Calculated properties

Q: What does optB88-vdW//r²SCAN+rVV10 give for the reaction [CH2O]* + HfI4 → I* + [CH2O]HfI3* at a full inhibitor layer of trimethoxy(propyl)silane (bound by Si(nPr)(OMe)3 → SiC5H13O2* + CH2O* + ½ H2; 2.0 per nm²) on clean W(110) surface (1.48 nm² surface unit cell) (remark: not checked against measurements; from a constrained structure, not a true saddle; the true top may be higher)?
A: The transition-state energy (relative to the separated reactants) is -0.06 eV and the activation barrier (from the adsorbed state) is 0.86 eV.

Task: estimate the LAK on r²SCAN+rVV10 geometries result for 2H-WS2:Ta (P63/mmc, [Ta] = 5.7×10²⁰ cm⁻³, 3.12% of W sites) (bulk layered material, ordered neutral dopants, lattice constants fixed at pristine r2SCAN+rVV10 values, SOC neglected) (remark: not checked against measurements).
Answer: Fermi level below the valence band edge (undoped host with as many holes in jellium) 0.368 eV

Task: estimate the ωB97M-V//ωB97X-D3(BJ) result for the gas-phase fragmentation of the rearranged CClBr2I⁺ cation to CClBr2⁺ and atomic iodine (remark: not checked against measurements; the ion is at best metastable).
Answer: dissociation energy at 0 K -0.11 eV

Task: estimate the HSE06 (relaxed in HSE06) result for O interstitial in amorphous In-Ga-O (In:Ga = 2:1) (at a site where it rests at charge 0 as a peroxide ion, with O bonded to Ga at 2.03 Å, In at 2.17 Å, In at 2.58 Å, and O bonded to Ga at 2.13 Å, In at 2.23 Å) (remark: a learned potential made the glass; not checked against measurements, and a related check on crystals missed; one site in one model).
Answer: effective correlation energy U -1.44 eV

Q: What does CCSD(T)//ωB97X-D3(BJ) give for the gas-phase dissociative electron attachment e⁻ + SiCpCl → SiCl⁻ + Cp (remark: not checked against measurements)?
A: The thermochemical threshold energy at 0 K is 1.93 eV.

Q: What does BEEF-vdW on rescaled rev-vdW-DF2 geometries give for Ir in place of one Cu atom 3.5 Å below the Al-terminated θ-CuAl2(001) surface (remark: the same calculation in rev-vdW-DF2 missed its lab check on pure metals)?
A: The substitution energy (Ir taken from solid Ir, Cu returned to solid Cu) is -1.73 eV.

Task: estimate the HSE06 on r²SCAN+rVV10 geometries result for antipolar orthorhombic HfO2 (Pbca) with 3.12% of the cations replaced by Y and 1.56% of the anions by F (stress-free, Hf31YO63F SQS supercell, one configuration) (remark: not checked against measurements).
Answer: energy relative to the polar Pca21 phase -11.8 meV per formula unit

Task: estimate the r²SCAN+rVV10 with PBEsol's Born charges and ε∞ result for TiO2 (anatase, 8 f.u.) with La on 1 of the Ti sites and 1 Li in interstitial positions (lowest-energy configuration found, relaxed to zero stress, space group P1, parent anatase axes with a ≤ b, single domain at 0 K and constant strain) (remark: this method missed its lab check; the cell is polar, so this may be a frozen ferroelectric's response).
Answer: mean static permittivity 34.8, static permittivity along a 31.8, static permittivity along b 49.1 and static permittivity along c 23.6

Task: estimate the r2SCAN result for substitutional Cr on the Cu site at the maximum of the generalized stacking fault energy (GSFE) curve for 1/2[1-10] slip on the (110) plane in Cu in Fm-3m (remark: not checked against measurements).
Answer: segregation energy (on the site nearest the fault plane, negative if bound) 0.039 eV and segregation energy (on the lowest site near the fault, negative if bound) -0.048 eV

Q: What does HSE06 give for an N vacancy near the interface of pseudomorphic Al0.25Ga0.75N on GaN(0001) (4.1 Å into the Al0.25Ga0.75N from interface 2, the N face, (000-1), of GaN against Al0.25Ga0.75N, at a site bonded to 1 Al + 3 Ga) (remark: one site in one model)?
A: The net spin moment (charge state -1) is 0.00 μB and the shortest distance across the vacancy, Ga-Ga (charge state -1) is 2.71 Å.

Task: estimate the transition-state theory on r²SCAN+rVV10 result for the reaction Hf(NMe2)4 → Hf(NMe2)3* + NMe2* (Hf(NMe2)4 = tetrakis(dimethylamido)hafnium) on amorphous Ta2O5 surface bearing 4.7 OH groups per nm² (1.27 nm² surface unit cell, gas-phase pressure of 10 Pa) (remark: this method missed its lab check on sticking probabilities; crowded by its periodic images; one patch of a glass that a learned potential made; the slab has a lower form; with estimated vibrations).
Answer: log10 of the prefactor of the reaction from the adsorbed state in s⁻¹ (250 °C) 12.2 and log10 of the rate constant of the reaction from the adsorbed state in s⁻¹ (250 °C) 7.7

Task: estimate the r²SCAN-D4//ωB97X-D3(BJ) result for gaseous GeCl2(OEt) (name: dichloro(ethoxo)germanium) (remark: not checked against measurements).
Answer: vertical ionization energy 8.91 eV, adiabatic ionization energy 7.99 eV, vertical electron affinity 2.26 eV, adiabatic electron affinity 3.36 eV and anion vertical detachment energy 4.10 eV

Task: estimate the PBEsol on r²SCAN+rVV10 geometries result for a freestanding ZrO2 membrane with (001) faces and 6 cation layers, derived from the polar oIII polymorph (Pca2_1) (polar axis ∥ c, H2O adsorbed on both sides (4 per side per 27 Å² cell), the positive side losing 1 H⁺ per cell to the negative side) (remark: not checked against measurements; rough, as the bare film leaves this phase).
Answer: energy change from the bare film (per cell, taking up H2O, negative if favorable) -8.903 eV

Q: What does r²SCAN+rVV10 give for polar orthorhombic (Pca21) Hf0.5Zr0.5O2 with Y on 6.25% of the cation sites, Ge on 3.12% of the cation sites and compensating vacancies on 1.56% of the O sites (stress-free, one quasi-random Zr15Hf14Y2GeO63 cell, uniform polarization reversal with the polar and spacer layers swapping roles)?
A: The mean travel of the anions relative to the cations is 0.501 Å and the effective charge of an anion over its travel is -1.96 e.

Task: estimate the RPBE on rescaled rev-vdW-DF2 geometries result for Sb in place of one Si atom in the top plane of the Si-terminated MnP-type RhSi(011) surface (lattice parameters b < a < c) (remark: the same calculation in rev-vdW-DF2 missed its lab check on pure metals).
Answer: substitution energy (Sb taken from gaseous SbH3 minus 3/2 H2, Si returned to solid Si) -1.15 eV and segregation energy (from the like site 4.2 Å deep, negative if this site is favored) -1.54 eV

As measured, HfN (Fm-3m) has a work function of 3.7 eV.
Task: estimate the r2SCAN result for the (110) surface of HfN in Fm-3m (16.0 Å slab, relaxed in the 1×1 cell, cut between atomic planes 1.60 Å apart, with Hf and N outermost on both sides) (remark: r2SCAN probably overstates the clean faces' magnetism).
Answer: work function 3.88 eV